| Formula | System | Theory | Remark | ΔH_298K for the reaction [eV] |
|---|---|---|---|---|
| reaction Ni(Me-amd)2(g) + 2 Al(CH3)3(g) → Ni(s) + 2 Al(Me-amd)(CH3)2(g) + C2H6(g) | Me-amd: N,N'-dimethylacetamidinate | ωB97M-V with measured sublimation enthalpies | this method missed its lab check | -4.80 |
| the reaction Ti(CH3)2Cp2(g) + 31/3 SiH2Cl2(g) → TiSi2(s) + 25/3 SiCl2(g) + 6 C2H4(g) + 13/3 H2(g) + 4 HCl(g) | - | CCSD(T) with measured sublimation enthalpies and rev-vdW-DF2's formation energy of the solid | - | 16.55 |